compound	space group	system	theory	result
orthorhombic PbZrO3	Amm2	uniaxial [010] strain of +2%	DFT-r2SCAN	longest Pb bond length in the first coordination shell 2.657 Å; average strain perpendicular to the loading direction -0.616 %
orthorhombic Pb2TiSnO6	Pmm2	(001) biaxial strain, ε = +0.75%	DFT-PBEsol	longest Pb bond length in the first coordination shell 2.897 Å; strain along the (001) plane normal -0.871 %